Simulation summary

tetragonal Sr₄CaAu₂O₈ (space group I4/mmm, No. 139)
functional: HSE06
volume: 15 Å3/atom

hexagonal ReOsB₄ (space group P6̄m2, No. 187)
functional: LDA
R(58.4 nm) from TDDFT: 41.9 %
R(30.4 nm) from TDDFT: 1.16 %
TDDFT absorption depth at 58.4 nm: 5.6 nm
TDDFT absorption depth at 30.4 nm: 32.2 nm

triclinic Na₂As₂SeS₃ (space group P1, No. 1)
functional: r2SCAN, static, by perturbation theory
powder-averaged static SHG coefficient: 54.43 pm/V
largest static nonlinear optical coefficient d for parallel polarisations: 122.32 pm/V

hexagonal CaSiB (space group P6̄m2, No. 187), species: O2
functional: r²SCAN
exothermicity of the O₂ uptake reaction: 10.59 eV per molecule
gravimetric O₂ uptake in the first step: 3.0 %

monoclinic TiVH₂ (space group P2/m, No. 10)
functional: r²SCAN
calculated band-gap energy: 0.0 eV

rhombohedral tungsten trioxide (space group R3c, No. 161)
functional: r²SCAN
calculated density: 7.15 g cm⁻³
energy above the convex hull of competing phases: 10 meV atom⁻¹
cohesive energy per atom: 6.43 eV/atom
expt.: WO3 (P21/c): density = 7.16 g/cm³ (crystalline, approximate), cohesive energy = 2439.8 kJ/mol (enthalpy of atomisation at 298.15 K)

tetragonal gallium arsenate (space group I4̄, No. 82), gap: G0W0
functional: the Bethe-Salpeter equation (on r2SCAN's bands, from G0W0's gap)
calculated first bright exciton energy (based on the G0W0 gap): 6.61 eV

monoclinic Li₂VO₂N (space group C2/c, No. 15)
functional: r2SCAN+rVV10
formation energy: -2.0 eV/atom

rhombohedral Hf₂NCl₂ (space group R3̄m, No. 166)
functional: r²SCAN
current spin polarization P (majority minus minority): 0.0 %
smallest principal value of the plasma frequency tensor: 0.61 eV
ωp (maximum over directions): 5.54 eV
ρ0λ: 19.6 10⁻¹⁶ Ω m²
product of bulk resistivity and mean free path along the most favourable axis: 13.1 10⁻¹⁶ Ω m²
r.m.s. velocity on the Fermi surface: 8.08 10⁵ m/s

tetragonal LiPd₄InGe (space group P4/mmm, No. 123), pair: In Li
functional: PET-MAD, in a cluster expansion on structures that the potential relaxed and DFT didn't
remark: or higher
onset temperature of the fully disordered phase (ML-potential cluster expansion): 4000 K

triclinic Al₃BS₆ (space group P1, No. 1)
functional: HSE06
magnetization M: 0.0 μB/atom

WMoSe4 (space group P-6m2)
functional: r2SCAN+D4
smallest separation ΔE_min to the next band for near-edge hole states: 0.19 eV
hole effective mass in the lightest direction: 0.86 m_e
largest principal effective mass of holes: 1.38 m_e
VB1–VB2 splitting at the VBM: 0.75 eV
average in-plane mh*: 0.86 m_e

NaTi2N3 (space group Cmcm)
functional: HSE06
calculated band-gap energy: 0.8 eV

tetragonal SrCu₂O₂ (space group I4₁/amd, No. 141)
functional: r²SCAN
CBM effective mass: 0.46 m_e

tetragonal CsMgP (space group P4/nmm, No. 129)
functional: r2SCAN+rVV10
formation energy: -0.8 eV/atom

KZn(SO4)F (space group P4/n)
functional: r²SCAN
volume: 16 Å3/atom

orthorhombic YRu₂B₂ (space group Fddd, No. 70), temperature: 1200
functional: PET-MAD
CTE anisotropy Δα (max − min over a, b and c) between 300 K and 1200 K, from MD using a universal MLIP: 38.4 ×10⁻⁶ K⁻¹

orthorhombic Rb₂KNaO₂ (space group Ibam, No. 72)
functional: r2SCAN+rVV10
magnetization M: 0.0 μB/atom

vacancy-ordered double perovskite potassium hexachlorotitanate
functional: HSE06
calculated smallest direct gap: 3.41 eV

tetragonal K₃Tl₅Cu₁₂Te₁₆ (space group P4/mmm, No. 123)
functional: PBEsol
calculated density: 7.02 g cm⁻³
Fermi-level density of states: 0.46 per eV per atom

tetragonal YBiSe (space group P4/nmm, No. 129)
functional: rev-vdW-DF2
formation energy: -1.2 eV/atom

Zr3In2Pb3C2 (space group R-3m)
functional: r²SCAN
magnetization M: 0.0 μB/atom

BaMgAs2O7 (space group P-1)
functional: HSE06
calculated smallest direct gap: 5.61 eV

KAuSnS4 (space group P-1)
functional: HSE06
calculated band-gap energy: 2.2 eV